Simulation summary

AlCu₂Ni₂ (space group I4/mmm, no. 139), (001) plane strained biaxially by +1% / r2SCAN meta-GGA / computed band gap 0.00 eV